Computed values

Compound, Method, Remark, Result
one Ca atom on a substrate-free 1H-MoSe2 single layer with an isolated Se vacancy in the upper atomic plane of Se, HSE06+rVV10 on r2SCAN+rVV10 geometries, the same calculation in r2SCAN+rVV10 missed its lab check, energy relative to an adatom on the pristine sheet (at its deepest site) -2.84 eV; energy relative to an adatom on the pristine sheet (at the transition state for passing through) 2.53 eV
"Mn single atom + V_S(top) + V_S(bottom), nearest pair, in free-standing 1T-SnS2 monolayer", rev-vdW-DF2 on r2SCAN+rVV10 geometries, the same calculation in r2SCAN+rVV10 missed its lab check; a lower state that displaces an atom of the sheet isn't counted, energy relative to an adatom on the pristine sheet (at its deepest site) -0.40 eV
single Cl atom on freestanding graphene with one C monovacancy, r2SCAN+rVV10, barely checked against measurements, energy relative to an adatom on the pristine sheet (at its deepest site) -2.04 eV